Hf5ZrN6 [C2/m], (100) surface, 6.8 Å film by PBEsol (remark: doubtful) => workfunction 2.34 eV
hexagonal Na3I2Br [P-6m2], (11-20) surface plane, 8.6 Å film by PET-OMat-S (machine-learned potential) => E_surf 0.14 J m⁻²
orthorhombic iron(II) disulfide, (001) surface plane, 6.8 Å film by HSE06 (remark: doubtful: the k-mesh, or the interpolation on it, may be too coarse) => computed direct gap Eg,dir 1.613 eV
trigonal Cd3Se2Te [P3m1] by r2SCAN => lattice parameter along the a axis 4.438 Å, c-axis lattice parameter 10.87 Å